Crystal, Space group, Functional, Magnetic moment [Bohr magnetons per atom]
NaMnO2, Pmmn, r2SCAN+U, 0.00
Fe2Sr8As2S7, "C2/m, #12", r2SCAN+rVV10, 0.00
BeCeN2, "Cmcm, #63", r2SCAN, 0.00
Sc3Sb, "Pm-3m, #221", PBE, 0.49
BaGdF5 (barium gadolinium fluoride), "C2/c, #15", PBE, 1.00
SnZrCl6, "P31c, #159", r2SCAN, 0.00
Sn2MgP2, "R-3m, #166", rev-vdW-DF2, 0.00
Pd2PbSn3, R3m, r2SCAN, 0.00
ilmenite NaBiO3, R-3, PBE, 0.00
Be4SiN4, "P-43m, #215", r2SCAN, 0.00
NaSnCl3 (sodium tin trichloride), "Imm2, #44", r2SCAN+rVV10, 0.00
CsGaCl4 (cesium tetrachlorogallate), "I-42m, #121", PBE, 0.00